1. MoNi3 in R-3m, with the lattice vectors of MoPd3: HSE06 near-Fermi-level density of states (DOS, window half-width ≈ 0.2 eV) 0.679 states/eV per atom, spin polarisation of the electronic states near the Fermi level -14.96 %, largest local magnetic moment (spin contribution) 0.999 μB
2. AuBiS in P1, with the lattice vectors of CuBiS: r2SCAN+D3(BJ)-ATM near-Fermi-level density of states (DOS, window half-width ≈ 0.2 eV) 0.048 states/eV per atom
3. AlNNb2 in P6_3/mmc, (10-10)-plane biaxial strain: -2.4%: PBEsol near-Fermi-level density of states (DOS, window half-width ≈ 0.2 eV) 0.345 states/eV per atom, E_strain 18.80 meV atom⁻¹, average in-plane normal stress (+ tensile, − compressive) -8.549 GPa
4. TiTaGe in P4/nmm, on the lattice of HfTaGe: PBEsol near-Fermi-level density of states (DOS, window half-width ≈ 0.2 eV) 0.605 states/eV per atom
5. CoRu2Sb in Fm-3m, (111)-plane biaxial strain: +1%: HSE06 near-Fermi-level density of states (DOS, window half-width ≈ 0.2 eV) 0.283 states/eV per atom, spin polarisation of the electronic states near the Fermi level 50.03 %, largest local magnetic moment (spin contribution) 2.230 μB
6. S4Se2Ti2W in P-6m2: optPBE-vdW near-Fermi-level density of states (DOS, window half-width ≈ 0.2 eV) 0.442 states/eV per atom
7. Al4Cu2Fe in I4/mmm: OFR2 near-Fermi-level density of states (DOS, window half-width ≈ 0.2 eV) 0.480 states/eV per atom
8. CsF6Pt in R-3m, uniaxially strained by -3% along [1-100]: WC (remark: doubtful: the cells may differ in a second way, such as a distortion that only some of them made, so their differences needn't come from the stated change) near-Fermi-level density of states (DOS, window half-width ≈ 0.2 eV) 1.428 states/eV per atom, E_strain -2.164 meV atom⁻¹, tension-positive uniaxial stress -0.750 GPa
9. Al4CoNiRh2 in P4/mmm: r2SCAN near-Fermi-level density of states (DOS, window half-width ≈ 0.2 eV) 0.392 states/eV per atom
10. NaTiS2 in P-3m1, at 5 GPa: SCAN+rVV10 near-Fermi-level density of states (DOS, window half-width ≈ 0.2 eV) 0.548 states/eV per atom, mean magnitude of the group velocity on the Fermi surface 3.446 10⁵ m/s
11. FeP2Ru in P2_1/m, (001)-plane biaxial strain: -0.5%: r2SCAN near-Fermi-level density of states (DOS, window half-width ≈ 0.2 eV) 0.291 states/eV per atom, spin polarisation of the electronic states near the Fermi level -18.16 %, largest local magnetic moment (spin contribution) 0.577 μB
12. CoFe3NiPt in P4mm: AM05 near-Fermi-level density of states (DOS, window half-width ≈ 0.2 eV) 0.992 states/eV per atom, spin polarisation of the electronic states near the Fermi level -64.65 %, largest local magnetic moment (spin contribution) 2.742 μB
13. CoHfPd2 in P4/mmm: SCAN+rVV10 near-Fermi-level density of states (DOS, window half-width ≈ 0.2 eV) 0.356 states/eV per atom, mean magnitude of the group velocity on the Fermi surface 3.259 10⁵ m/s, spin polarisation of the electronic states near the Fermi level -87.05 %, largest local magnetic moment (spin contribution) 1.227 μB
14. FeNbO6Pb2 in Fm-3m, uniaxially strained by +2.4% along [110]: PBEsol (remark: not the ground state; doubtful: two programs disagree under PBEsol) near-Fermi-level density of states (DOS, window half-width ≈ 0.2 eV) 0.191 states/eV per atom
15. Pt (platinum) in Fm-3m: PBEsol near-Fermi-level density of states (DOS, window half-width ≈ 0.2 eV) 1.823 states/eV per atom, mean magnitude of the group velocity on the Fermi surface 4.226 10⁵ m/s
16. Mg3Lu4Al in P4/mmm, +2.4% biaxial strain in the (001) plane: r2SCAN+D3(BJ)+SOC near-Fermi-level density of states (DOS, window half-width ≈ 0.2 eV) 0.740 states/eV per atom, E_strain 5.803 meV atom⁻¹, average in-plane normal stress (+ tensile, − compressive) 1.655 GPa
17. In2B3N4As in Imm2, +1.5% biaxial strain in the (001) plane: N12 (remark: doubtful: the k-mesh, or the interpolation on it, may be too coarse) near-Fermi-level density of states (DOS, window half-width ≈ 0.2 eV) 0.228 states/eV per atom
18. A7 P in R-3m, -0.5% uniaxial strain along [1-100]: rev-vdW-DF2 near-Fermi-level density of states (DOS, window half-width ≈ 0.2 eV) 0.148 states/eV per atom, E_strain 0.153 meV atom⁻¹, tension-positive uniaxial stress -0.529 GPa
19. Hf2Se4Te2Zr in Cm, at a pressure of 6 GPa: r2SCAN+D3(BJ) near-Fermi-level density of states (DOS, window half-width ≈ 0.2 eV) 0.149 states/eV per atom
20. InLaPdPt in P6_3mc: PBEsol+SOC near-Fermi-level density of states (DOS, window half-width ≈ 0.2 eV) 0.513 states/eV per atom
21. Ag3Cu4Pt in Pmm2, (100)-plane biaxial strain: +1%: vdW-DF-C09 near-Fermi-level density of states (DOS, window half-width ≈ 0.2 eV) 0.242 states/eV per atom
22. CGeSn6 in Cmm2: PBEsol (remark: doubtful) near-Fermi-level density of states (DOS, window half-width ≈ 0.2 eV) 0.250 states/eV per atom
23. MoNi7 in Fm-3m, (001)-plane biaxial strain: -4.5%, cell clamped out of plane: r2SCAN near-Fermi-level density of states (DOS, window half-width ≈ 0.2 eV) 0.951 states/eV per atom, spin polarisation of the electronic states near the Fermi level -32.28 %, largest local magnetic moment (spin contribution) 0.834 μB, E_strain 82.15 meV atom⁻¹, average in-plane normal stress (+ tensile, − compressive) -29.12 GPa
24. C2ErFe in Amm2: PBEsol near-Fermi-level density of states (DOS, window half-width ≈ 0.2 eV) 2.199 states/eV per atom, mean magnitude of the group velocity on the Fermi surface 0.701 10⁵ m/s, spin polarisation of the electronic states near the Fermi level -69.51 %, largest local magnetic moment (spin contribution) 2.601 μB
25. Pt2ScZn in P4/mmm: PBEsol+SOC near-Fermi-level density of states (DOS, window half-width ≈ 0.2 eV) 0.256 states/eV per atom
26. AgInPd2Sc4 in R-3m, (11-20)-plane biaxial strain: +1%: PBEsol near-Fermi-level density of states (DOS, window half-width ≈ 0.2 eV) 0.728 states/eV per atom, E_strain 1.554 meV atom⁻¹, average in-plane normal stress (+ tensile, − compressive) 1.345 GPa
27. NbW2S5Te in Cm: r2SCAN+D3(BJ) near-Fermi-level density of states (DOS, window half-width ≈ 0.2 eV) 0.328 states/eV per atom
28. AlAu3Ge4Sr2 in P-4m2: WC near-Fermi-level density of states (DOS, window half-width ≈ 0.2 eV) 0.311 states/eV per atom
29. Co2Ni3Pt2 in C2/m, uniaxial strain ∥ [010]: +2.4%, transverse dimensions constant: LDA near-Fermi-level density of states (DOS, window half-width ≈ 0.2 eV) 1.186 states/eV per atom, spin polarisation of the electronic states near the Fermi level -63.34 %, largest local magnetic moment (spin contribution) 1.729 μB
30. Mg3La3IrPd2 in P-62m: optB88-vdW near-Fermi-level density of states (DOS, window half-width ≈ 0.2 eV) 0.697 states/eV per atom
31. Mn3Pb in Pm-3m: LDA (remark: not the ground state) near-Fermi-level density of states (DOS, window half-width ≈ 0.2 eV) 1.322 states/eV per atom, mean magnitude of the group velocity on the Fermi surface 1.876 10⁵ m/s, spin polarisation of the electronic states near the Fermi level 39.26 %, largest local magnetic moment (spin contribution) 1.755 μB
32. Cu3S4Zr in P-43m: LDA (VWN) near-Fermi-level density of states (DOS, window half-width ≈ 0.2 eV) 1.026 states/eV per atom